Compound & Space group & System & Method & Remark & Result \\
\hline
a-GaZnO (Ga:Zn = 1:2) & - & O atom (bonded to 3 Ga; 2.05 Å from the defect) at an O vacancy with one H 2.8 Å away (charge -1; as H on metal; the missing O was bonded to 3 Ga; the metals nearest to the vacant site are Ga at 1.5 Å, Ga at 1.6 Å, Ga at 2.5 Å, Zn at 3.3 Å and Zn at 3.7 Å) & LAK on r2SCAN geometries & such values missed their lab check; a learned potential made the glass; metals trap two of the electrons, and in HSE06 such forms are almost never as stable as charge +1 & C_Q(¹⁷O) 5.28 MHz \\
amorphous form of In$_{2}$O$_{3}$ & - & In atom (bonded to 5 O; 3.35 Å from the defect) at interstitial H (charge -1; as H on metal; nearest metals In at 1.9 Å, In at 2.0 Å, In at 2.8 Å, In at 3.3 Å and In at 3.6 Å) & LAK on r2SCAN geometries & such values missed their lab check, which had only other elements; a learned potential made the glass; usually not the lowest form at this charge & ¹¹⁵In nuclear quadrupole coupling constant (C_Q) -253 MHz \\
wurtzite AlN & P63mc & Mg on Al's site next to Mg on Al's site, charge 0, spin 1, about Cs symmetry, nucleus: N with 3 Al at 1.91 Å and 1 Mg at 2.29 Å, 3.2 Å from the atom with the most spin & DD-PBE0 on HSE06 geometries & - & ¹⁴N Fermi contact hyperfine constant 8.10 MHz; axial part b of the ¹⁴N hyperfine interaction (A∥ = a$_{iso}$ + 2b) 15.5 MHz; e²Qq/h (¹⁴N) 5.15 MHz; Voronoi spin population of the atom 0.663 electrons \\
a-GaZnO (Ga:Zn = 1:1) & - & O atom (bonded to 2 Ga and 2 Zn; 3.87 Å from the defect) at an O vacancy holding two H (charge +2; as one H on metal and a hydroxyl; the missing O was bonded to 2 Ga and 1 Zn; nearest metals Ga at 1.7 Å, Ga at 1.9 Å, Zn at 2.3 Å, Zn at 2.7 Å and Ga at 3.4 Å) & HSE06 on r2SCAN geometries & such values missed their lab check; a learned potential made the glass & C_Q(¹⁷O) 2.89 MHz \\
reactant complex (RC) for the ligand-exchange reaction TaBr$_{5}$ + SiH$_{2}$I$_{2}$ → TaBr$_{4}$I + SiH$_{2}$BrI in the gas phase & - & in the singlet electronic state & PBE0-D3(BJ)//ωB97X-D3(BJ) & not checked against measurements & enthalpy relative to the separated reactants at 298 K -22.4 kJ mol⁻¹ \\
α-cristobalite SiO$_{2}$(101) with 4.9 NH$_{2}$ per 100 Å² & - & etch step (*O)3Si(NH2) + HF(g) → (*O)2SiF(NH2) + *OH (HF breaking the Si-O back bond, with a neighbouring group of the surface as the proton's relay), periodic slab with a lateral area of 1.63 nm² & r2SCAN+rVV10 & not checked against measurements; the surface is metastable, as it has a lower form & energy of adsorption before reaction (negative = favourable) -0.75 eV; reaction energy from separated reactants to product -0.32 eV; ΔE$_{rxn}$ (separated reactants → product, best site found) -0.58 eV \\
surface reaction Si$_{3}$H$_{8}$(a) → SiH$_{3}$SiH$_{2}$SiH$_{2}$(a) + H(a) on the Si termination of TaSi$_{2}$(10-12) in the presence of 11.8 preadsorbed Si atoms per nm² & - & simulation cell of 1.53 nm² in the surface plane & harmonic transition-state theory on RPBE//rev-vdW-DF2 & - & log₁₀(k_−1/s⁻¹), reverse step, per site with θ = 1 for each reacting adsorbate, T = 300 °C -2.1; log10 of the reaction probability per gas-surface collision at 300 °C -12.5 \\
NbSi$_{2}$ (niobium disilicide) & #180 & vacancy-assisted cobalt migration, substitutional on the Nb site, paired with a Nb vacancy, chemical potentials limited by the elemental phases or spontaneous vacancy formation, competing compounds neglected & r2SCAN & this method missed its lab check; an upper bound; diffusion in real samples may be far faster & activation energy of diffusion with equilibrium vacancies, Nb-rich 8.36 eV; activation energy of diffusion with equilibrium vacancies, Si-rich 6.76 eV \\
gas-phase ligand exchange Rh(hfac)(CO)2 + SiH2I2 → RhI(CO)2 + SiH2IOC(CF3)(CHC(CF3)(O)) & - & hfac: hexafluoroacetylacetonate & r2SCAN-D4//ωB97X-D3(BJ) & not checked against measurements & reaction enthalpy ΔH$_{r}$ (298 K) 81.8 kJ mol⁻¹ \\
γ-InSe (R3m) with N on 2% of the Se sites (3.4×10²⁰ cm⁻³) & - & bulk layered crystal, periodic array of neutral dopants, site beside 3 In (in its layer's lower half, along z), at the undoped r2SCAN+rVV10 lattice, a competing form, moved to the site beside 3 In (in its layer's upper half, along z), site symmetry 3m & r2SCAN+rVV10 & not checked against measurements & E$_{rel}$ vs. the preferred configuration of 3m site symmetry 0.00 eV; interatomic distance from N averaged over its first nearest neighbors (1NN) 2.138 Å; displacement Δr of N relative to the host lattice site 0.68 Å; net magnetisation per impurity atom 0.97 Bohr magnetons \\
gas-phase dissociative ionization e⁻ + MnCp(CO)(SMe2) → Mn(CO)(SMe2)⁺ + Cp + 2 e⁻ & - & - & PBE0-D3(BJ)//ωB97X-D3(BJ) & not checked against measurements & thermochemical onset at 0 K 8.75 eV \\
Ag(111) under 1.5% of biaxial tension & - & - & PBEsol & - & vacuum work function 4.55 eV \\
interface model of orthorhombic Hf$_{0.5}$Zr$_{0.5}$O$_{2}$(100) on a-SiO$_{2}$ & - & Zr atom (bonded to 1 H at 2.05 Å and 6 O at 2.05 to 2.42 Å; bonded to the added H; 1.4 Å into the orthorhombic Hf0.5Zr0.5O2 from the interface) at an O vacancy with added H (charge +1; 0.4 Å into the orthorhombic Hf0.5Zr0.5O2 from the interface) in a stack & HSE06 & one small model of the interface; the alloy is an ordered stand-in; includes a wider rearrangement of the stack & ground-state intrinsic atomic orbital charge q$_{IAO}$ of Zr 1.61 e \\
InAs (indium monoarsenide) & #216 & cleavage along the (111) plane, interlayer spacing 2.65 Å at the cut, In termination on one face and As on the other & r2SCAN & on a k-mesh that may miss the band edges & calculated energy gap E$_{g}$ with the separation across the cleavage plane rigidly increased by 1.4 Å 0.00 eV; calculated energy gap E$_{g}$ with the separation across the cleavage plane rigidly increased by 1.9 Å 0.00 eV; calculated energy gap E$_{g}$ with the separation across the cleavage plane rigidly increased by 2.6 Å 0.00 eV; calculated energy gap E$_{g}$ with the separation across the cleavage plane rigidly increased by 3.6 Å 0.00 eV \\
VN & P-6m2 & Os migration by the interstitial mechanism & r2SCAN & not checked against measurements & E$_{m}$ in the (001) plane 1.28 eV; activation energy for migration in three dimensions 1.53 eV; formation energy of the highest transition state for Os migration, referenced to bulk Os 14.45 eV; relative energy of the true interstitial configuration, referenced to the most stable configuration with the atom on a host site 0.85 eV; interstitial migration energy E$_{m}$ along a path that never takes a substitutional site 1.01 eV \\
solid In2(C10H22N2O2)(iPr)4 (C10H22N2O2 has SMILES CC(C)(C)N([O-])CCN([O-])C(C)(C)C) & - & hypothetical P21/c molecular crystal with 4 formula units in the primitive cell, packing taken from the Ga analog & r2SCAN+rVV10//rev-vdW-DF2 & the same calculation in rev-vdW-DF2 missed its lab check on differences between like compounds; the real compound may be bridged, and far less volatile & energy of sublimation in the static-lattice approximation 147.1 kJ mol⁻¹; ΔH$_{subl}$ at 298 K (est., static energy less 2RT) 142.2 kJ mol⁻¹ \\
second intermediate in the aqueous cleavage of the Ge-Ge bond of GeH2(GeH3)-GeH3 (a cluster model of germanium) by F⁻ & - & 2 further explicit waters, etchant at 1 mol/L, direct path with no adduct; at this point: with the bond broken and a new group on the center & ωB97M-V/SMD//B3LYP-D4 & - & intrinsic atomic orbital (IAO) charge on the Ge center 0.71 e; IAO-derived partial atomic charge on the Ge being displaced -0.40 e \\
ZnTe & F-43m & F on Te's site, charge +1, F relaxed off the site, no free-carrier scattering, 1e20 defects/cm³ & r2SCAN + T-matrix and Boltzmann transport & this method missed its lab check on dopants that give free carriers; the defect's scattering is probably a little low & lattice thermal conductivity at 300 K with a boundary scattering length of 20 nm 2.06 W/(m·K); lattice thermal conductivity at 300 K with a boundary scattering length of 100 nm 3.37 W/(m·K); lattice thermal conductivity at 300 K with a boundary scattering length of 1000 nm 5.18 W/(m·K) \\
c-boron monoarsenide & - & point defect Ta$_\text{i}$, at the global minimum of its migration energy profile & PBEsol & a rival form or path lies close; not checked against measurements & relaxation volume in charge state 0 21.9 Å^3 \\
SiCl$_{4}$(ads) → SiCl$_{3}$(ads) + Cl(ads) over O-precovered (12.3 per nm²) Ru/Si-terminated RuSi(110) of the CsCl type & - & simulation cell of 0.97 nm² in the surface plane & harmonic transition-state theory on optB88-vdW//rev-vdW-DF2 & the same calculation in rev-vdW-DF2 missed its lab check on clean surfaces' barriers; the surface itself rearranges; the layer rearranges into a lower form than its reference; an adsorbed state may be short-lived; the layer has a lower arrangement that the search missed; counts from the reactant's rearranged layer; the search may have missed a lower arrangement of the layer; may include a further rebuilding of the surface; only an estimate, as no saddle converged; may be too fast, as any rise to the separated fragments isn't counted; DFT didn't follow the whole path & base-10 logarithm of the forward reaction rate constant in s⁻¹ at 200 °C -9.7; base-10 logarithm of the forward reaction rate constant in s⁻¹ at 300 °C -5.7; base-10 logarithm of the forward reaction rate constant in s⁻¹ at 400 °C -3.0 \\
Si (elemental silicon) & #194 & Li interstitial at the I3 (T2) stacking fault on (0001), q = +1, with respect to the lowest-energy site in the bulk & PBEsol on rescaled r2SCAN geometries (VASP) & not checked against measurements & E$_{site}$ at d = 0.0 Å from the fault center (next to 6 Si) 0.015 eV \\
formation of MoH(C$_{6}$H$_{6}$)Cl(CO)$_{2}$ from Mo(C$_{6}$H$_{6}$)(CO)$_{2}$ and HCl by gas-phase oxidative addition & - & - & ωB97M-V//ωB97X-D3(BJ) & - & Eckart tunnelling correction κ for the highest-energy TS at 100 °C 1; Eckart tunnelling correction κ for the highest-energy TS at 200 °C 1; Eckart tunnelling correction κ for the highest-energy TS at 300 °C 1; Eckart tunnelling correction κ for the highest-energy TS at 400 °C 1 \\
defect complex of an oxygen vacancy and an added hydrogen atom near the a-HfO$_{2}$/a-In$_{2}$O$_{3}$ heterointerface & - & within non-crystalline HfO$_{2}$, 2.0 Å from interface no. 1 & HISS & one site in one model; includes a wider rearrangement of the stack; a lower structure may be missing; the passivant doesn't stay bonded at the defect; not checked against measurements & energy released on binding a free H atom, with the Fermi level at mid-gap of amorphous In$_{2}$O$_{3}$ 4.52 eV; binding energy E$_{b}$ referenced to an isolated H atom, positive for a bound state, for the Fermi level at the conduction band minimum of amorphous In$_{2}$O$_{3}$ 3.04 eV \\
β-Si$_{3}$N$_{4}$(0001) with a mixed termination of 6.0 NH$_{2}$ nm⁻² and 6.0 NH nm⁻² & - & etch step (*N)2SiF2 + PF3(g) → (*N)SiF3 + *N(PF2) (PF3 breaking the Si-N back bond; once the site has reacted with 1 HF; the site also has a dative bond to *NH2), periodic slab with a lateral area of 1.50 nm² & r2SCAN+rVV10 & other bonds change too & ZPE correction to the activation energy from the adsorbed state -0.01 eV; ΔZPE (separated reactants → TS) 0.00 eV; zero-point term in the energy of reaction, referenced to the separated reactants 0.02 eV \\
Cl at the Σ9 symmetric tilt GB in bcc W with boundary plane (114) and tilt axis [1-10] & - & interstitial occupancy, solute areal density of 1.17×10¹⁴ cm⁻² & r2SCAN & - & min. Cl-W interatomic distance, d$_{min}$ 2.35 Å; Bader charge of the Cl solute -0.94 e; additional expansion perpendicular to the boundary plane vs. the clean boundary 0.11 Å \\
beta-gallium sesquioxide & - & Li$_\text{i}$–Li$_\text{Ga}$ pair, charge 0, spin 1/2, on the Ga site with 4 O at a mean 1.84 Å, about C1 symmetry, nucleus: O with 3 Ga at 1.85 to 1.99 Å, 2.5 Å from the atom with the most spin & r2SCAN on HSE06 geometries & a lower, rearranged state exists; in a test radical the isotropic part was over 25% off the all-electron value & isotropic ¹⁷O hyperfine constant A$_{iso}$ -39.5 MHz; anisotropic ¹⁷O hyperfine coupling constant b (A∥ = a + 2b) -28.6 MHz \\
4H-carborundum & - & C$_\text{Si}$–B$_\text{Si}$ pair, 4H polytype, charge 0, spin 1/2, on the quasi-cubic site of Si and the quasi-cubic site of Si, about C1 symmetry, nucleus: C with 1 C at 1.67 Å and 3 Si at 1.92 to 1.94 Å, 2.53 Å from the atom with the most spin & HSE06 & - & isotropic HFCC for ¹³C 48.7 MHz; ¹³C anisotropic hyperfine parameter b (A∥ = a + 2b) 5.67 MHz; Voronoi spin population of the atom 0.055 electrons; N$_{s}$↑ − N$_{s}$↓ in the atom's PAW sphere 0.008 electrons; p-orbital spin population in the atom's PAW sphere 0.030 electrons \\
Pd2Si & P-62m & Ir migration by the vacancy mechanism, on Pd's site, paired with a vacancy of Pd, rich limits set by the pure elements or spontaneous vacancies, ignoring other compounds & RPBE on r2SCAN geometries & the same calculation in r2SCAN missed its lab check; diffusion in real samples may be far faster & activation energy of diffusion with equilibrium vacancies, Pd-rich 2.67 eV; activation energy of diffusion with equilibrium vacancies, Si-rich 1.68 eV \\
In-Ga-Zn oxide (amorphous, 2:1:3 metal atomic ratio) & - & Zn atom (bonded to 4 O; 3.56 Å from the defect) at an O vacancy holding two H (charge 0; as two H on metals; the missing O was bonded to 1 Ga and 3 Zn; nearest metals Zn at 1.9 Å, Zn at 2.0 Å, Zn at 2.5 Å, Ga at 3.2 Å and Zn at 3.3 Å) & r2SCAN & not checked against measurements; a learned potential made the glass; with the core hole its sign may differ & initial-state ΔBE(Zn 1s) vs. the Zn mean in the defect-free film -0.26 eV; defect-induced initial-state shift in the Zn 1s binding energy of the same atom 0.12 eV \\
ZrO$_{2}$:Zn,W (6.25 and 6.25 cat%, respectively) in the monoclinic P21/c phase & - & fully relaxed Zr$_{28}$Zn$_{2}$W$_{2}$O$_{64}$ supercell, one special quasi-random structure & LDA & not checked against measurements & mean electronic dielectric constant 5.46 \\
InGaZnO$_{4}$ (indium gallium zinc oxide) & #10 & V$_\text{In}$–Ga$_\text{Zn}$ pair, with an ordered cation distribution, In sublattice site surrounded by 6 O at 2.19 Å on average, net spin moment 1 μB when the charge is +1 and 2 μB when it is 0, in a metastable geometry when it is +1 & HISS & may be a broken-symmetry spin state; one charge is never the lowest (negative U); the same atoms are lower as another defect; such values missed their lab check & luminescence band width at 0 K for capture of an electron by the defect with charge +1 0.53 eV \\
C-doped InAlP$_{2}$ (P4̅m2), 6.25% C_P, 1.4×10²¹ cm⁻³ & - & atomically ordered alloy, neutral dopants on a regular lattice, r2SCAN cell of the dopant-free crystal, SOC off & r2SCAN & not checked against measurements & change in VBM energy due to doping, with the host atom cores as reference 0.101 eV; unfolded spectral weight of the valence band maximum 98 %; percentage contribution of carbon to the valence band maximum (VBM) 4.7 %; change in CBM energy due to doping, with the host atom cores as reference 0.089 eV; retained spectral weight at the conduction band minimum (CBM) 98 %; carbon character of the conduction band edge 2.2 % \\